Relaxed structures from a DFT study of interstitial O near the interface of amorphous La2O3 on amorphous SiO2

They can include metastable forms and reference structures, such as a clean host or a free molecule. Learned potentials proposed many of the starting structures, and made any amorphous part.

A periodic cell (La36O125Si35, charge -2), relaxed in r2SCAN:
196
Lattice="11 0 0 0 11 0 0 0 26.0342" pbc="T T T"
O 4.409 5.801 0.026
La 4.797 10.465 0.108
O 0.85 8.231 0.34
La 1.246 0.894 0.449
O 5.576 8.114 0.376
O 0.011 3.213 0.639
O 7.288 10.864 0.604
O 9.847 0.49 0.804
La 8.628 3.022 0.767
O 2.596 3.393 0.898
La 10.222 6.501 0.908
O 2.905 10.415 1.135
La 2.702 7.089 1.409
O 5.855 3.312 1.608
O 8.696 4.992 2.183
La 7.181 9.08 2.543
O 5.284 10.622 2.507
O 0.762 6.133 2.619
O 9.484 8.375 2.619
La 6.325 5.403 2.772
O 1.15 0.968 2.862
O 8.456 2.068 2.855
O 4.005 5.82 2.951
La 9.988 0.109 3.269
La 2.658 3.916 3.385
O 2.547 8.304 3.404
La 6.194 1.643 3.46
La 2.988 10.628 3.51
O 6.32 7.545 4.025
O 3.765 2.141 4.246
La 9.462 4.02 4.282
La 0.159 7.631 4.261
O 6.805 4.081 4.507
O 7.933 10.257 4.453
O 0.909 3.776 4.935
O 10.058 1.739 4.991
La 3.97 7.347 5.038
O 0.469 10.002 4.959
O 3.623 5.03 5.609
O 9.665 5.996 5.551
O 6.269 1.498 5.769
La 1.143 1.598 5.767
O 3.367 10.033 5.887
La 7.517 8.405 6.11
O 1.736 7.391 6.197
La 5.308 3.572 6.313
La 8.418 1.012 6.437
La 1.6 5.099 6.898
O 5.403 8.022 6.945
La 1.438 9.547 7.07
O 8.799 3.126 7.528
O 10.639 0.338 7.649
O 7.433 10.262 7.595
O 1.557 2.737 7.7
La 4.975 10.517 7.658
La 8.889 5.624 7.891
O 8.955 7.938 7.909
O 6.394 4.955 8.044
O 5.125 2.017 8.333
O 2.789 10.791 8.604
O 0.027 5.155 8.663
O 3.045 5.277 8.813
La 4.921 6.666 9.069
La 9.425 9.898 9.138
La 10.594 2.721 9.181
La 7.079 2.96 9.291
La 3.13 2.337 9.523
O 5.007 9.149 9.758
O 8.83 1.314 10.036
O 8.678 4.52 10.148
O 0.372 8.969 10.35
La 1.433 5.68 10.541
O 1.272 3.391 10.711
La 2.696 9.735 10.734
O 6.25 6.534 11.077
O 3.286 7.15 11.082
O 2.913 0.956 11.317
O 8.589 9.731 11.325
O 6.64 2.623 11.572
O 4.165 3.772 11.605
La 6.45 8.833 11.589
La 8.119 5.302 12.167
La 8.411 1.039 12.28
Si 5.452 3.254 12.457
O 10.7 6.25 12.591
La 10.387 8.748 12.567
O 6.015 10.914 12.621
O 0.14 1.427 12.914
La 4.317 6.139 12.857
La 2.22 2.509 12.991
O 1.708 9.443 12.965
O 1.976 5.07 13.094
O 6.039 4.549 13.229
O 8.863 3.265 13.254
O 8.252 7.666 13.306
O 4.848 2.129 13.495
Si 5.156 0.553 13.82
Si 0.614 5.614 13.784
O 5.754 7.822 13.827
O 9.683 10.612 13.944
O 3.686 10.883 14.069
Si 10.78 0.735 14.335
Si 2.294 10.058 14.328
O 10.81 4.453 14.589
Si 7.21 7.832 14.555
Si 9.539 3.415 14.709
O 1.024 6.812 14.856
O 1.125 0.005 14.981
O 6.144 0.545 15.108
O 10.077 1.955 15.226
O 2.71 8.798 15.275
O 2.475 2.455 15.351
O 3.568 6.23 15.432
O 7.448 9.221 15.377
O 7.489 6.6 15.589
O 8.392 4.104 15.664
Si 2.317 7.299 15.712
O 5.742 4.773 16.13
Si 6.855 10.52 16.148
Si 7.327 5.159 16.308
Si 4.308 5.305 16.642
O 8.023 0.32 16.937
Si 2.503 2.747 16.91
O 3.319 4.166 17.117
O 5.622 9.994 17.07
O 2.11 7.331 17.303
O 1.046 2.85 17.585
O 3.343 1.71 17.908
O 7.622 5.239 17.905
O 4.479 6.334 17.884
Si 8.516 1.266 18.205
O 7.654 2.661 18.205
O 10.048 1.629 18.398
Si 3.27 7.266 18.454
Si 5.204 9.702 18.593
O 9.846 4.117 18.735
O 3.949 8.701 18.716
Si 8.256 4.044 18.817
Si 0.11 3.072 18.909
O 4.763 0.055 19.345
O 6.557 9.124 19.3
Si 3.608 1.184 19.404
O 7.912 0.453 19.486
O 1.132 4.449 19.48
O 2.555 6.703 19.755
O 2.284 0.544 20.1
Si 7.616 10.032 20.124
O 9.024 9.26 20.336
O 0.393 2.346 20.392
O 4.191 2.3 20.442
O 7.856 4.171 20.39
Si 1.942 5.357 20.459
Si 1.076 1.072 21.056
O 3.269 4.66 21.091
O 0.341 8.363 21.242
O 10.953 10.931 21.25
Si 10.231 9.516 21.394
Si 4.215 3.473 21.539
O 6.861 10.329 21.526
O 5.705 4.005 21.814
O 1.146 5.962 21.776
Si 7.311 3.898 21.864
Si 1.238 7.492 22.266
O 2.814 7.969 22.266
O 1.719 1.407 22.533
O 7.742 2.436 22.483
O 9.505 9.447 22.837
O 7.84 5.042 22.88
Si 6.202 10.162 22.944
O 3.76 2.99 23.042
O 4.661 9.681 23.044
Si 3.802 8.357 23.458
O 6.187 0.6 23.702
Si 2.552 2.11 23.717
O 0.737 7.808 23.777
O 7.069 9.101 23.809
Si 7.372 1.728 23.897
O 4.873 7.23 23.89
O 8.843 7.16 24.042
Si 8.652 8.746 23.979
Si 8.163 5.699 24.311
O 8.631 0.919 24.572
O 1.573 3.133 24.558
O 2.963 8.703 24.824
O 0.875 10.372 24.761
O 3.326 1.284 24.889
O 6.849 2.797 24.962
Si 1.254 8.856 24.951
O 6.788 5.996 25.169
O 9.126 4.917 25.295
Si 5.424 6.859 25.392
O 9.074 9.353 25.421
La 4.707 3.515 25.726
Si 8.709 10.888 25.881
Si 1.312 3.923 26.02
O 1.264 5.508 25.952

A periodic cell (La36O125Si35), relaxed in r2SCAN:
196
Lattice="11 0 0 0 11 0 0 0 26.0342" pbc="T T T"
La 4.91 10.439 0.044
Si 1.352 3.883 0.086
O 5.709 8.08 0.261
O 0.931 8.187 0.295
La 1.333 0.839 0.462
O 7.408 10.812 0.555
O 9.965 0.431 0.803
La 8.705 2.971 0.771
O 2.729 3.347 0.838
O 0.11 3.276 0.932
La 10.312 6.445 0.887
O 3.019 10.408 1.067
La 2.795 7.055 1.371
O 6.084 3.284 1.541
O 8.777 4.979 2.176
O 5.388 10.574 2.422
La 7.244 8.994 2.481
O 0.891 6.116 2.576
O 9.519 8.315 2.571
La 6.466 5.334 2.79
O 1.276 0.875 2.913
O 8.582 2.028 2.851
O 4.108 5.761 2.911
La 10.04 0.032 3.28
La 2.738 3.857 3.307
La 6.327 1.56 3.433
O 2.691 8.297 3.393
La 3.152 10.61 3.462
O 6.399 7.497 4.04
O 4.005 2.176 4.089
La 9.644 3.909 4.194
La 0.194 7.575 4.221
O 7.902 10.267 4.378
O 6.941 4.036 4.539
O 1.004 3.67 4.837
O 10.127 1.663 5.028
La 4.011 7.166 4.96
O 0.269 9.843 4.955
O 3.589 4.935 5.587
O 10 5.79 5.617
La 1.269 1.508 5.723
O 6.284 1.414 5.769
O 3.008 10.651 5.938
O 1.809 7.362 6.113
La 7.431 8.525 6.099
La 5.333 3.494 6.213
La 8.451 0.985 6.444
La 1.445 5.108 6.759
O 5.264 8.175 6.857
La 1.296 9.451 7.07
O 8.707 3.069 7.586
O 1.518 2.753 7.676
O 7.385 10.297 7.652
La 4.859 10.571 7.663
O 10.564 0.22 7.787
La 8.803 5.592 7.782
O 8.89 7.921 7.842
O 6.262 4.955 8.038
O 5.016 2.02 8.304
O 10.914 5.187 8.59
O 2.776 10.076 8.646
O 2.902 5.35 8.838
La 4.825 6.787 9.011
La 10.566 2.714 9.128
La 9.313 9.829 9.21
La 7.006 2.959 9.293
La 3.143 2.889 9.39
O 5.148 9.139 9.771
O 8.842 1.362 10.096
O 8.528 4.568 10.112
La 1.177 6.008 10.436
O 0.186 8.693 10.556
O 1.107 3.617 10.71
La 2.785 9.805 10.857
O 2.578 1.204 10.956
O 6.112 6.594 11.076
O 3.17 7.276 11.058
O 4.14 3.797 11.506
O 8.506 9.831 11.483
O 6.478 2.378 11.6
La 6.346 8.884 11.65
La 8.011 5.406 12.105
La 8.472 1.152 12.28
Si 5.343 3.179 12.422
O 4.846 10.57 12.426
La 1.936 2.562 12.596
O 10.634 6.276 12.609
La 4.25 6.118 12.729
La 10.315 8.79 12.713
O 1.939 5.082 13.046
O 10.902 1.514 13.069
O 1.586 9.816 13.104
O 8.777 3.434 13.201
O 5.966 4.458 13.182
O 4.551 2.101 13.413
O 8.209 7.582 13.427
Si 4.768 0.5 13.718
Si 0.581 5.609 13.742
O 5.679 7.729 13.825
O 9.578 10.645 14.153
Si 10.507 0.884 14.522
Si 2.308 9.958 14.518
O 3.445 0.115 14.581
O 6.166 0.409 14.588
O 10.826 4.418 14.561
Si 7.096 7.772 14.598
Si 9.424 3.573 14.66
O 1.008 6.762 14.859
O 2.949 8.529 14.969
O 9.736 2.114 15.298
O 3.583 6.059 15.351
O 7.316 9.187 15.372
O 0.836 0.66 15.506
O 8.371 4.313 15.643
Si 2.377 7.172 15.61
O 1.201 10.254 15.724
O 7.251 6.67 15.787
Si 6.715 10.573 15.885
O 5.736 4.604 16.242
Si 7.265 5.194 16.405
Si 4.304 5.237 16.596
O 7.833 0.407 16.702
O 5.458 10.333 16.882
O 3.181 4.146 16.983
O 2.193 7.321 17.209
O 0.963 2.859 17.731
O 4.517 6.309 17.796
Si 8.29 1.168 18.043
O 7.668 5.203 17.989
O 7.597 2.629 18.149
O 9.898 1.315 18.153
Si 2.391 3.439 18.198
Si 3.395 7.37 18.314
O 3.996 8.841 18.442
Si 5.221 9.872 18.407
O 3.37 2.257 18.673
Si 10.77 2.527 18.778
Si 8.172 3.958 18.894
O 9.79 3.814 18.96
O 6.582 9.17 18.987
O 4.835 0.153 19.32
O 7.827 0.396 19.38
O 1.992 4.484 19.381
O 2.871 6.903 19.747
Si 3.762 1.226 19.845
Si 7.619 9.927 19.984
O 0.421 2.147 20.222
O 9.073 9.236 20.198
O 2.442 0.446 20.356
O 7.614 4.062 20.408
Si 2.536 5.515 20.495
O 4.396 2.135 21.036
Si 1.11 0.982 21.123
O 3.876 4.814 21.069
O 0.353 8.215 21.168
O 0.02 10.81 21.227
Si 10.26 9.398 21.312
O 6.836 10.064 21.384
O 1.51 5.932 21.688
Si 4.395 3.52 21.871
Si 7.452 3.814 21.989
Si 1.358 7.481 22.212
O 2.889 8.075 22.208
O 5.877 3.837 22.388
O 1.631 1.547 22.547
O 8.035 2.369 22.472
O 9.529 9.334 22.739
O 8.137 5.009 22.814
Si 6.313 10.072 22.879
O 4.756 9.684 23.083
O 3.481 3.35 23.201
Si 3.882 8.355 23.435
O 6.394 0.545 23.538
O 0.835 7.761 23.714
Si 2.456 2.192 23.786
O 4.926 7.185 23.804
O 7.165 9.024 23.767
Si 7.572 1.639 23.859
Si 8.744 8.68 23.96
O 8.972 7.105 24.084
Si 8.294 5.64 24.295
O 8.812 0.832 24.54
O 1.35 2.964 24.707
O 0.97 10.335 24.713
O 3.386 1.331 24.793
O 3.042 8.653 24.803
O 6.995 2.683 24.916
Si 1.337 8.817 24.913
O 6.842 5.897 25.019
O 9.213 4.849 25.308
Si 5.513 6.812 25.301
O 9.204 9.304 25.375
La 4.872 3.5 25.698
O 1.353 5.458 25.928
Si 8.844 10.827 25.864
O 4.501 5.776 26.005

A periodic cell (La36O125Si35), relaxed in r2SCAN:
196
Lattice="11 0 0 0 11 0 0 0 26.0342" pbc="T T T"
La 4.911 10.441 0.042
Si 1.353 3.885 0.085
O 5.709 8.082 0.26
O 0.933 8.19 0.293
La 1.334 0.841 0.461
O 7.409 10.814 0.553
O 9.966 0.434 0.801
La 8.706 2.974 0.77
O 2.73 3.349 0.837
O 0.112 3.279 0.931
La 10.313 6.447 0.885
O 3.02 10.411 1.065
La 2.796 7.058 1.37
O 6.086 3.287 1.54
O 8.778 4.982 2.175
O 5.389 10.577 2.419
La 7.245 8.996 2.479
O 0.892 6.118 2.575
O 9.521 8.319 2.57
O 8.583 2.031 2.849
La 6.468 5.336 2.791
O 1.277 0.876 2.912
O 4.11 5.764 2.91
La 10.04 0.034 3.279
La 2.74 3.859 3.307
La 6.329 1.561 3.433
O 2.692 8.3 3.391
La 3.154 10.613 3.46
O 6.401 7.5 4.039
O 4.009 2.18 4.087
La 9.647 3.912 4.192
La 0.195 7.577 4.22
O 7.902 10.272 4.375
O 6.944 4.036 4.539
O 1.006 3.671 4.837
O 10.127 1.665 5.027
La 4.013 7.17 4.959
O 0.268 9.845 4.956
O 3.591 4.938 5.585
O 10.003 5.792 5.615
La 1.268 1.51 5.724
O 6.282 1.414 5.77
O 3.009 10.653 5.934
O 1.811 7.365 6.112
La 7.432 8.53 6.098
La 5.334 3.496 6.212
La 8.452 0.989 6.444
La 1.447 5.111 6.757
O 5.265 8.179 6.855
La 1.298 9.454 7.068
O 8.707 3.073 7.585
O 1.519 2.756 7.676
O 7.387 10.302 7.651
La 4.861 10.578 7.659
O 10.565 0.224 7.785
La 8.805 5.596 7.779
O 8.892 7.925 7.838
O 6.264 4.959 8.036
O 5.017 2.025 8.303
O 10.916 5.191 8.588
O 2.776 10.091 8.644
O 2.904 5.354 8.836
La 4.826 6.789 9.008
La 10.566 2.719 9.128
La 9.315 9.832 9.207
La 7.007 2.964 9.292
La 3.144 2.892 9.39
O 5.146 9.144 9.77
O 8.843 1.366 10.095
O 8.529 4.572 10.111
La 1.178 6.013 10.434
O 0.186 8.694 10.552
O 1.108 3.621 10.71
La 2.789 9.81 10.853
O 2.582 1.209 10.959
O 6.114 6.597 11.074
O 3.171 7.28 11.056
O 4.142 3.802 11.506
O 8.508 9.835 11.48
O 6.479 2.384 11.6
La 6.348 8.888 11.647
La 8.013 5.41 12.104
La 8.472 1.155 12.279
Si 5.344 3.184 12.421
O 4.851 10.576 12.424
La 1.937 2.567 12.597
O 10.635 6.28 12.608
La 4.252 6.122 12.727
La 10.316 8.793 12.709
O 1.94 5.087 13.045
O 10.904 1.516 13.068
O 1.587 9.818 13.099
O 8.779 3.437 13.2
O 5.968 4.463 13.182
O 4.553 2.106 13.413
O 8.21 7.587 13.425
Si 4.769 0.504 13.716
Si 0.582 5.614 13.741
O 5.68 7.734 13.823
O 9.579 10.648 14.152
Si 10.508 0.886 14.521
Si 2.309 9.961 14.513
O 3.445 0.118 14.576
O 6.165 0.414 14.589
O 10.828 4.421 14.559
Si 7.097 7.776 14.596
Si 9.426 3.576 14.658
O 1.008 6.765 14.858
O 2.951 8.532 14.964
O 9.738 2.117 15.296
O 3.585 6.062 15.35
O 7.317 9.19 15.37
O 0.836 0.662 15.506
O 8.372 4.316 15.64
Si 2.379 7.176 15.608
O 1.202 10.255 15.719
O 7.252 6.674 15.784
Si 6.714 10.576 15.884
O 5.737 4.608 16.242
Si 7.267 5.197 16.403
Si 4.306 5.241 16.595
O 7.832 0.41 16.703
O 5.457 10.334 16.881
O 3.182 4.152 16.984
O 2.195 7.328 17.207
O 0.964 2.863 17.73
O 4.519 6.314 17.794
Si 8.29 1.172 18.043
O 7.671 5.207 17.988
O 7.598 2.633 18.149
O 9.899 1.318 18.151
Si 2.392 3.441 18.197
Si 3.396 7.374 18.313
O 3.997 8.844 18.447
Si 5.223 9.875 18.407
O 3.371 2.255 18.666
Si 10.771 2.53 18.777
Si 8.173 3.961 18.893
O 9.791 3.817 18.96
O 6.585 9.173 18.985
O 4.838 0.156 19.32
O 7.828 0.4 19.38
O 1.996 4.48 19.384
O 2.868 6.904 19.743
Si 3.764 1.229 19.842
Si 7.622 9.93 19.982
O 0.422 2.148 20.22
O 9.076 9.24 20.194
O 2.444 0.449 20.356
O 7.615 4.067 20.407
Si 2.538 5.517 20.495
O 4.395 2.142 21.031
Si 1.112 0.984 21.122
O 3.88 4.822 21.07
O 0.355 8.216 21.166
O 0.023 10.812 21.228
Si 10.262 9.4 21.31
O 6.839 10.064 21.383
O 1.511 5.934 21.688
Si 4.396 3.525 21.869
Si 7.453 3.817 21.988
Si 1.359 7.483 22.21
O 2.891 8.076 22.205
O 5.879 3.839 22.387
O 1.632 1.55 22.546
O 8.037 2.373 22.471
O 9.529 9.334 22.736
O 8.138 5.014 22.813
Si 6.315 10.074 22.877
O 4.758 9.687 23.08
O 3.482 3.353 23.199
Si 3.884 8.357 23.433
O 6.396 0.548 23.534
O 0.836 7.764 23.712
Si 2.458 2.195 23.785
O 4.929 7.188 23.802
O 7.166 9.027 23.767
Si 7.574 1.642 23.857
Si 8.746 8.682 23.959
O 8.972 7.107 24.085
Si 8.294 5.642 24.294
O 8.814 0.835 24.538
O 1.351 2.967 24.706
O 0.972 10.338 24.711
O 3.388 1.335 24.791
O 3.044 8.656 24.8
O 6.996 2.686 24.914
Si 1.338 8.82 24.911
O 6.843 5.898 25.018
O 9.214 4.851 25.307
Si 5.514 6.814 25.299
O 9.207 9.307 25.373
La 4.874 3.503 25.698
O 1.353 5.461 25.927
Si 8.845 10.83 25.861
O 4.5 5.779 26.002

A periodic cell (La36O125Si35), relaxed in r2SCAN:
196
Lattice="11 0 0 0 11 0 0 0 26.0342" pbc="T T T"
O 4.575 5.75 0.02
Si 1.372 3.895 0.066
La 4.898 10.43 0.089
O 5.74 8.071 0.288
O 0.925 8.191 0.375
La 1.343 0.868 0.484
O 7.415 10.831 0.587
O 9.975 0.449 0.805
La 8.719 2.981 0.766
O 2.737 3.347 0.83
O 0.121 3.314 0.913
La 10.328 6.411 0.897
O 3.008 10.435 1.101
La 2.817 7.013 1.382
O 6.115 3.247 1.523
O 8.777 4.966 2.177
O 5.379 10.537 2.443
La 7.256 8.961 2.46
O 0.915 6.064 2.585
O 9.518 8.268 2.569
O 8.598 2.027 2.839
La 6.451 5.307 2.768
O 1.298 0.937 2.924
O 4.097 5.706 2.922
La 10.053 0.029 3.275
La 2.686 3.804 3.316
La 6.348 1.523 3.405
O 2.722 8.273 3.384
La 3.119 10.598 3.497
O 6.391 7.481 4.026
O 4.072 2.212 4.088
La 9.608 3.879 4.226
La 0.199 7.546 4.197
O 7.919 10.255 4.36
O 6.948 4.031 4.524
O 0.979 3.616 4.885
O 0.366 9.836 4.872
O 10.093 1.616 5.021
La 4.019 7.133 4.95
O 3.567 4.908 5.58
O 10.032 5.784 5.6
O 6.31 1.41 5.747
La 1.205 1.464 5.817
O 3.023 10.648 5.966
La 5.298 3.453 6.146
O 1.83 7.323 6.077
La 7.395 8.547 6.065
La 8.439 1 6.463
La 1.457 5.087 6.752
O 5.238 8.173 6.884
La 1.301 9.39 7.021
O 8.771 3.15 7.472
O 7.363 10.278 7.65
O 10.635 0.234 7.663
O 1.524 2.763 7.735
La 8.841 5.638 7.725
O 8.988 7.97 7.691
La 4.824 10.546 7.728
O 6.281 4.989 8.001
O 5.004 2.029 8.287
O 10.944 5.236 8.586
O 2.7 10.038 8.65
O 2.917 5.338 8.862
La 4.812 6.761 9.01
La 10.553 2.8 9.138
La 9.363 9.832 9.092
La 7.019 3.018 9.168
La 3.158 2.888 9.423
O 5.046 9.183 9.833
O 8.812 1.341 9.911
O 8.637 4.552 10.046
La 1.172 5.983 10.457
O 0.256 8.666 10.478
O 1.132 3.6 10.738
La 2.572 9.731 10.831
O 2.692 1.169 11.008
O 6.121 6.569 11.023
O 3.121 7.287 11.087
O 8.539 9.72 11.282
O 6.615 2.867 11.508
O 4.096 3.91 11.581
La 6.383 8.865 11.59
La 8.443 1.146 12.126
La 7.994 5.301 12.054
O 6.253 0.148 12.411
Si 5.396 3.4 12.415
La 2.037 2.553 12.642
La 10.179 8.712 12.615
O 10.618 6.242 12.655
La 4.164 6.209 12.801
O 0.049 1.461 13.08
O 1.369 9.557 13.108
O 8.817 3.344 13.22
O 1.916 5.079 13.199
O 5.928 4.657 13.271
O 8.107 7.565 13.345
O 4.787 2.203 13.39
O 4.023 10.675 13.511
Si 5.346 0.693 13.59
Si 0.535 5.617 13.844
O 5.602 7.832 13.818
O 9.4 10.716 13.931
O 2.973 0.327 14.327
Si 10.488 0.784 14.444
Si 1.821 10.121 14.523
Si 7.041 7.787 14.555
Si 9.411 3.492 14.702
O 10.739 4.458 14.675
O 0.919 6.813 14.948
O 6.175 0.643 14.97
O 0.684 0.004 15.282
O 9.839 2.034 15.316
O 7.298 9.212 15.308
O 3.507 6.381 15.447
O 2.463 8.909 15.391
O 8.247 4.178 15.627
O 7.268 6.652 15.709
Si 2.193 7.363 15.777
Si 6.739 10.536 16.012
O 5.612 4.742 16.217
Si 7.199 5.174 16.347
Si 4.211 5.42 16.618
O 7.902 0.221 16.901
O 5.457 10.175 16.935
O 3.074 4.316 16.963
O 2.07 7.348 17.394
O 0.981 2.86 17.776
O 7.607 5.161 17.937
O 4.454 6.401 17.885
Si 8.322 1.122 18.161
O 9.928 1.304 18.24
O 7.607 2.576 18.164
Si 2.382 3.538 18.202
Si 3.319 7.428 18.445
Si 5.195 9.868 18.487
O 3.438 2.403 18.649
O 3.922 8.898 18.6
Si 10.772 2.558 18.819
O 9.774 3.84 18.919
Si 8.149 3.945 18.862
O 6.559 9.192 19.086
O 4.843 0.236 19.281
O 1.956 4.541 19.412
O 7.856 0.422 19.537
Si 3.775 1.318 19.799
O 2.838 6.941 19.881
Si 7.606 9.935 20.081
O 2.427 0.553 20.263
O 0.389 2.218 20.289
O 9.056 9.226 20.273
O 7.615 4.058 20.387
Si 2.496 5.529 20.572
O 4.407 2.165 21.032
Si 1.118 1.017 21.113
O 3.841 4.822 21.114
O 0.334 8.216 21.25
O 0.055 10.815 21.201
Si 10.264 9.423 21.36
O 6.794 10.056 21.461
O 1.478 5.926 21.779
Si 4.406 3.534 21.888
Si 7.465 3.814 21.973
Si 1.333 7.48 22.297
O 2.861 8.084 22.294
O 5.892 3.869 22.379
O 1.676 1.52 22.547
O 8.023 2.357 22.458
O 8.172 5.001 22.794
O 9.537 9.422 22.793
Si 6.29 10.08 22.958
O 3.518 3.329 23.229
O 4.738 9.687 23.187
Si 3.866 8.347 23.513
O 6.374 0.565 23.589
Si 2.478 2.175 23.796
O 4.916 7.173 23.847
O 0.811 7.759 23.798
O 7.167 9.039 23.826
Si 7.575 1.651 23.864
O 8.989 7.126 24.027
Si 8.754 8.703 23.985
Si 8.329 5.655 24.266
O 8.806 0.83 24.549
O 1.364 2.962 24.695
O 3.393 1.317 24.815
O 0.981 10.331 24.762
O 7.026 2.724 24.902
O 3.035 8.621 24.891
O 6.885 5.919 24.998
Si 1.329 8.814 24.991
O 9.248 4.871 25.286
Si 5.552 6.804 25.325
O 9.203 9.302 25.415
La 4.889 3.475 25.7
O 1.392 5.47 25.902
Si 8.846 10.836 25.882

A periodic cell (La36O125Si35, charge +2), relaxed in r2SCAN:
196
Lattice="11 0 0 0 11 0 0 0 26.0342" pbc="T T T"
Si 1.443 3.824 0.075
O 4.716 5.763 0.119
O 0.999 8.127 0.27
O 5.772 8.131 0.276
La 1.41 0.757 0.422
O 7.484 10.793 0.501
La 8.772 2.947 0.728
O 10.02 0.47 0.771
O 2.798 3.217 0.809
La 10.505 6.271 0.779
O 0.169 3.425 0.997
O 3.112 10.341 1.057
La 2.923 7.165 1.352
O 6.096 3.276 1.523
O 8.844 5.004 2.129
La 7.318 9.054 2.431
O 5.473 10.657 2.392
O 1.038 6.143 2.537
La 6.5 5.358 2.664
O 9.617 8.551 2.707
O 8.623 2.038 2.837
O 1.342 0.809 2.905
O 4.167 5.811 2.936
La 2.765 3.95 3.224
La 10.099 0.029 3.259
La 6.382 1.63 3.401
O 2.776 8.363 3.406
La 3.266 10.644 3.405
O 6.487 7.52 3.966
La 9.684 3.953 4.149
O 3.939 2.229 4.169
La 0.27 7.614 4.165
O 7.944 10.349 4.398
O 6.92 4.012 4.46
O 1.043 3.776 4.761
La 4.117 7.2 4.94
O 10.225 1.71 5.004
O 0.331 9.846 5.084
La 1.411 1.605 5.589
O 3.619 5.023 5.633
O 10.023 5.848 5.591
O 6.262 1.351 5.818
La 7.577 8.508 6.002
La 5.332 3.541 6.148
O 1.856 7.444 6.119
O 3.067 10.734 6.067
La 8.538 1.008 6.367
La 1.447 5.175 6.715
O 5.449 8.182 6.785
La 1.398 9.488 7.041
La 5.09 10.787 7.384
O 1.607 2.806 7.592
O 8.753 3.091 7.554
O 7.455 10.347 7.616
O 10.682 0.252 7.835
La 8.839 5.633 7.777
O 8.958 7.953 7.842
O 6.189 4.974 8.012
O 5.025 2.038 8.267
O 10.926 5.197 8.568
O 3.432 9.205 8.745
O 2.898 5.413 8.854
La 4.769 6.795 8.878
La 10.65 2.638 9.03
La 7.047 2.996 9.233
La 9.322 9.872 9.189
La 3.181 2.964 9.335
O 4.652 9.395 9.568
O 8.888 1.397 10.049
O 8.444 4.673 10.102
La 1.133 5.995 10.448
O 0.208 8.865 10.566
O 1.114 3.655 10.662
O 2.429 1.159 10.752
O 6.025 6.764 11.011
La 2.502 9.801 11
O 3.065 7.338 11.191
O 8.34 9.827 11.406
O 6.446 2.414 11.517
O 4.063 3.802 11.499
La 6.241 8.888 11.749
La 7.97 5.421 12.115
La 8.469 1.213 12.23
Si 5.312 3.19 12.365
O 4.642 10.522 12.433
La 1.918 2.582 12.518
O 10.548 6.318 12.617
La 10.158 8.809 12.708
La 4.129 6.12 12.773
O 10.964 1.468 13.034
O 5.929 4.49 13.097
O 1.812 5.071 13.128
O 8.765 3.434 13.221
O 1.413 9.732 13.154
O 4.546 2.094 13.343
O 8.043 7.686 13.362
Si 4.604 0.49 13.71
Si 0.467 5.677 13.805
O 5.569 7.765 13.852
O 9.408 10.73 14.012
O 3.175 0.31 14.466
Si 10.506 0.823 14.47
O 5.934 0.281 14.634
Si 6.999 7.772 14.622
Si 1.935 10.258 14.583
Si 9.36 3.55 14.717
O 10.639 4.576 14.674
O 0.891 6.906 14.849
O 0.741 0.124 15.288
O 9.847 2.096 15.27
O 3.453 6.41 15.34
O 2.455 8.96 15.409
O 7.212 9.145 15.463
O 8.174 4.106 15.688
O 7.271 6.566 15.672
Si 2.162 7.409 15.723
Si 6.585 10.546 15.944
O 5.512 4.717 16.077
Si 7.095 5.112 16.353
Si 4.131 5.424 16.513
O 7.725 0.475 16.617
O 2.928 4.395 16.842
O 5.419 10.316 17.04
O 2.042 7.319 17.337
O 0.558 3.277 17.631
O 4.444 6.389 17.767
Si 8.168 1.162 18.012
O 2.714 2.068 17.994
Si 2.095 3.598 17.974
O 7.383 5.115 17.959
O 9.759 1.44 18.067
O 7.361 2.546 18.264
Si 3.307 7.385 18.376
O 3.915 8.846 18.545
Si 5.219 9.78 18.551
O 3.995 2.31 18.69
Si 10.55 2.668 18.761
Si 7.87 3.927 18.957
O 9.482 3.837 19.125
O 6.573 9.007 19.06
O 7.842 0.233 19.278
O 2.039 4.389 19.383
O 4.923 10.996 19.581
O 2.856 6.835 19.795
Si 3.954 1.219 19.949
Si 7.677 9.801 19.965
O 0.339 2.191 20.104
O 9.149 9.145 20.172
O 2.486 0.65 20.271
O 7.269 4.09 20.456
Si 2.547 5.428 20.506
Si 1.094 1.06 21.002
O 3.898 4.759 21.087
O 0.093 10.801 21.077
O 4.531 2.102 21.186
O 0.469 8.205 21.151
Si 10.358 9.378 21.254
O 6.969 10.019 21.396
O 1.519 5.852 21.7
Si 4.391 3.516 21.965
Si 7.341 3.85 22.049
Si 1.43 7.415 22.194
O 2.985 7.955 22.224
O 1.554 1.589 22.473
O 7.962 2.399 22.471
O 5.811 3.882 22.636
O 9.656 9.341 22.705
O 8.115 5.047 22.794
Si 6.417 9.984 22.873
O 4.866 9.574 23.093
O 3.39 3.359 23.234
Si 3.969 8.259 23.447
O 6.46 0.454 23.561
Si 2.399 2.142 23.744
O 0.905 7.709 23.697
O 7.289 8.938 23.747
Si 7.595 1.605 23.848
O 4.997 7.089 23.871
Si 8.886 8.659 23.923
O 9.15 7.083 24.066
Si 8.402 5.651 24.264
O 8.884 0.846 24.497
O 3.36 1.251 24.701
O 1.306 2.852 24.746
O 1.038 10.28 24.703
O 3.113 8.601 24.8
Si 1.407 8.758 24.882
O 7.008 2.597 24.957
O 7.021 5.973 25.096
O 9.316 4.773 25.217
O 9.315 9.313 25.338
Si 5.648 6.818 25.357
La 4.911 3.5 25.621
Si 8.925 10.829 25.812
O 1.567 5.395 25.876
La 4.994 10.467 25.996
